Calculated properties

r2SCAN gives Nd5As2O10Cl (space group C2/m, No. 12) an electron Frohlich coupling of 3.52, an electron polaron binding of 149 meV, an electron polaron mass of 1.7 m_e, a hole Frohlich coupling of 7.79 and a mean longitudinal polar phonon of 40 meV.
HSE06+SOC gives CaIr2P2 (space group P3221, No. 154) a undoped Seebeck coefficient (300 K) of -54 μV/K, a undoped Seebeck coefficient (600 K) of -66 μV/K and a undoped Seebeck coefficient (900 K) of -70 μV/K.
r2SCAN predicts that SrPd4P2 (space group P42/mnm, No. 136) has a phonon-limited resistivity at 300 K of 50 μΩ cm.
r2SCAN gives Mg3MoN4 (space group C2/m) an isochoric specific heat at 298 K of 0.631 J/(g K).
r2SCAN+U and PBEsol+U gives hexagonal TmFeO3 (space group P63cm, No. 185) a strongest infrared line of 321 cm-1, a strongest infrared line's intensity of 1753 km/mol, a total infrared intensity of 4172 km/mol and a highest polar longitudinal frequency of 687 cm-1.
r2SCAN gives YOF (space group Pnma) (at 300 K) a lattice thermal conductivity within one 100 nm grain (a) of 5.1 W/(m K), a lattice thermal conductivity within one 100 nm grain (b) of 6.3 W/(m K) and a lattice thermal conductivity within one 100 nm grain (c) of 5.8 W/(m K).
r2SCAN+rVV10 gives GaRhSe3 (space group Pnma, No. 62) (temp. 600 K) a lattice thermal conductivity (a) of 2.3 W/(m K), a lattice thermal conductivity (b) of 10 W/(m K) and a lattice thermal conductivity (c) of 2.5 W/(m K).
r2SCAN gives CuAl (space group P21/m, No. 11) a superconducting temperature at other mu star (0.10) of 0.00 K and a superconducting temperature at other mu star (0.16) of 0.00 K.
r2SCAN predicts that Na4NpO4(OH)3·2H2O (space group P-1, No. 2) (remark: without LO-TO splitting) has a highest zone-center phonon of 3745 cm⁻¹.
r2SCAN+rVV10 and r2SCAN gives WMo2S6 (space group P3m1, No. 156) a strongest Raman line of 384 cm-1, a strongest Raman line percent of area of 24, a strongest Raman line efficiency of 800 ×10⁻⁹ per cm per sr, a total Raman efficiency of 3300 ×10⁻⁹ per cm per sr and a mean electronic permittivity of 10.83.
r2SCAN and r2SCAN+rVV10 predicts that BaLaCuSe3 (space group Cmcm, No. 63) has an electronic permittivity of 6.59, an ionic permittivity of 7.36, a refractive index of 2.57, a birefringence of 0.176, a reflectance below the gap of 0.193 and an electronic polarisability of 25.7 Å³ per formula unit.
r2SCAN+SOC predicts that free holes in 6H-RbMgH3 has a Seebeck coefficient at 600 K (doping 1e+18 per cm³) of 677 μV/K, a Seebeck coefficient at 600 K (doping 1e+19 per cm³) of 479 μV/K, a Seebeck coefficient at 600 K (doping 1e+20 per cm³) of 284 μV/K and a Seebeck coefficient at 600 K (doping 1e+21 per cm³) of 109 μV/K.